Calculated properties

Crystal; Space group; Case; Functional; Remark; Result
reaction of SiF3-SiH3 with H2O2/NH3 in water (Si-Si bond oxidation, silicon cluster model); -; 3 more H2O in the explicit shell, preassociated etchant at 1 mol/L, alternative to the lowest route, oxidation via several elementary steps; ωB97M-V/SMD//B3LYP-D4; this method missed its lab check; Gibbs free energy barrier at 25 °C (largest rise from the reactants or any preceding minimum) 37.7 kJ/mol
orthorhombic HfO2; #29; Y–H complex (Y_Hf–H_i), lowest-energy configuration for each charge state; HSE06; not checked against measurements; "ΔEf (q = -2, EF = E_VBM) at a hydrostatic volume change ΔV/V0 = -1.5% 208 meV; ΔEf (q = -2, EF = E_VBM) at a hydrostatic volume change ΔV/V0 = +1.5% -192 meV; change in defect formation energy at -2% biaxial strain in the (001) plane for charge state -2, with the Fermi level at the VBM 141 meV; change in defect formation energy at +2% biaxial strain in the (001) plane for charge state -2, with the Fermi level at the VBM -181 meV; strain-induced shift in formation energy for charge state q = -2 with EF at the valence band maximum, uniaxial stress along [100], ε = -1% -16 meV; strain-induced shift in formation energy for charge state q = -2 with EF at the valence band maximum, uniaxial stress along [100], ε = +1% 15 meV"
antipolar orthorhombic Pbca ZrO2 with cation fractions of 6.25% strontium and 6.25% tungsten; -; σ = 0, single SQS configuration, Zr28Sr2W2O64; r²SCAN+rVV10; not checked against measurements; "shortest axis of the pseudocubic unit cell 5.061 Å; middle pseudocubic lattice parameter 5.111 Å; longest pseudocubic lattice parameter 5.266 Å"
AlN(10-10) with one NH2 on each surface Al atom and one H on each surface N atom; -; "surface N atom (bonded to H and Al, and to W of the adsorbate; 0.2 Å above the adsorbate-free surface's top heavy atom) beside intact adsorbed WF6, adsorbed at a surface density of 1.08 × 10¹⁴ per cm²"; r²SCAN+rVV10; "at best metastable, as a reacted form is lower; a bond of the surface opens"; "nitrogen–hydrogen bond length 1.02 Å; nitrogen–aluminum bond length 1.86 Å; interatomic distance of the N-W bond (substrate to adsorbate) 1.95 Å"
amorphous Ga2O3; -; "O atom (bonded to 3 Ga; 2.65 Å from the defect) at an O vacancy with one H 2.3 Å away (charge -1; as H on metal; the missing O was bonded to 3 Ga; the metals nearest to the vacant site are Ga at 1.0 Å, Ga at 1.7 Å, Ga at 3.0 Å, Ga at 3.5 Å and Ga at 3.6 Å)"; HSE06 on r²SCAN geometries; "such values missed their lab check; a learned potential made the glass; metals trap two of the electrons; includes a lasting rearrangement of the glass"; NQCC C_Q for ¹⁷O 6.34 MHz
Ta; P42/mnm; interstitial Li; RPBE on r²SCAN geometries; not checked against measurements; solution energy of Li relative to bulk Li 3.01 eV
dried amorphous SiO2 substrate with exposed, strained silicon sites and 1.4 × 10¹⁴ free OH groups per cm²; -; "C atom (bonded to 3 H and N; one of 6 alike) of intact adsorbed ZrCp(NMe2)3, adsorbed at a surface density of 0.69 × 10¹⁴ per cm²"; r²SCAN ΔSCF on r²SCAN+rVV10 geometries; "not checked against measurements; one small patch, and a learned potential made the glass; the surface is metastable, as it has a lower form; partly dissociated, with a bond stretched by over 18%; at best metastable, as a reacted form is lower"; "C 1s core-level shift relative to C bonded to 3 H and N in gas-phase ZrCp(NMe2)3 0.89 eV; initial-state part of the C 1s shift (relative to C bonded to 3 H and N in gaseous ZrCp(NMe2)3) 1.56 eV; core-hole screening (final-state) term of the C 1s binding energy shift w.r.t. C with 3 H and one N neighbors in gas-phase CpZr(NMe2)3 -0.67 eV"
Ni(CH3N(CH3)CH2C(CH3)O)* → Ni* + CH3N(CH3)CH2C(CH3)O* on the Al-terminated NiAl(100) surface; -; -; rev-vdW-DF2; "this method missed its lab check; an earlier saddle may be higher"; forward activation barrier from the adsorbed reactant 0.51 eV
gas-phase protolysis Ni(CH2CHCH2)Cp + CH3C(O)OH → Ni(CH2CHCH2)(CH3C(O)O) + CpH; -; -; transition-state theory with Eckart tunneling on PBE0-D3(BJ)//ωB97X-D3(BJ); "the same calculation in ωB97M-V missed its lab check on rates; part of the path wasn't followed, so the barrier may be higher"; "log10 rate constant (cm3 molecule-1 s-1, 100 °C, high-P limit) -22.1; log10 rate constant (cm3 molecule-1 s-1, 200 °C, high-P limit) -20.7; log10 rate constant (cm3 molecule-1 s-1, 300 °C, high-P limit) -19.7; log10 rate constant (cm3 molecule-1 s-1, 400 °C, high-P limit) -19.0"
biaxially strained (+1.5%) clean Si(001)-(2×1); -; reaction SiH2Cl2(g) → SiHCl2* + H* (dissociative adsorption) at the two atoms of one dimer (bare Si and bare Si), surface cell area 2.44 nm²; rev-vdW-DF2//r²SCAN+rVV10; not checked against measurements; reactant adsorption energy (negative if bound) -0.50 eV
ZrO2 + 12.5 at.% Tm (cation basis), orthorhombic Pbca, antipolar, with 3.12% of O sites empty to balance the dopant charge; -; σ = 0, single SQS configuration, Zr28Tm4O62; PBEsol; not checked against measurements; energy difference from the polar Pca2_1 phase, E − E(Pca2_1) -9.8 meV per formula unit
silicon on the hafnium site near the interface of o-Hf0.5Zr0.5O2(100) on a-SiO2; -; 4.5 Å into the orthorhombic Hf0.5Zr0.5O2 from interface 1, at a site bonded to 7 O, Fermi level at the VBM of orthorhombic Hf0.5Zr0.5O2, against Si and hcp Hf; HSE06; "one site in one model; a hybrid's energy for a metal is a doubtful reference; not checked against measurements"; "E^f (q = 0) 4.35 eV; E^f (q = -1) 9.53 eV; E^f (q = -2) 14.37 eV"
NH3* + Cl* → NH2* + HCl* step on Al-terminated ZrAl3(110) with the D0₂₃ structure; -; -; r²SCAN+rVV10//rev-vdW-DF2; the same calculation in rev-vdW-DF2 missed its lab check; barrier height from the separately adsorbed reactants 1.68 eV
gas-phase dissociative ionization e⁻ + P(NEt2)2(OH) → P(NEt2)2⁺ + OH + 2 e⁻; -; -; B2GP-PLYP-D3(BJ)//ωB97X-D3(BJ); not checked against measurements; thermodynamic threshold energy at 0 K 9.22 eV
overall reaction TiF4(g) + 4 SiH3CH3(g) = TiSi2(s) + 2 SiF2(g) + 4 H2(g) + 4 CH4(g); -; -; r²SCAN+rVV10//rev-vdW-DF2; this method missed its lab check, putting depositions too far uphill; "electronic energy of reaction 1.16 eV; free energy of reaction, ΔGr, at 200 °C and a partial pressure of 1 bar for each gas -1.51 eV; free energy of reaction, ΔGr, at 300 °C and a partial pressure of 1 bar for each gas -2.05 eV; free energy of reaction, ΔGr, at 400 °C and a partial pressure of 1 bar for each gas -2.60 eV"
monoclinic InGaZnO4; #10; Ir at the Ga position (Ir_Ga), Ga and Zn ordered in rows, charge 0, spin 1, about Cs symmetry, nucleus: O with 2 Zn at 1.96 Å, 1 Ga at 2.04 Å and 1 Ir at 2.10 Å, 2.1 Å from the atom with the most spin; HSE06; -; "¹⁷O principal hyperfine coupling constant (smallest in magnitude) -31.5 MHz; ¹⁷O principal hyperfine coupling constant (middle by magnitude) -46.7 MHz; ¹⁷O HFC principal value Aii (greatest in magnitude) -63.5 MHz; core contribution to the ¹⁷O Fermi contact term 12.6 MHz"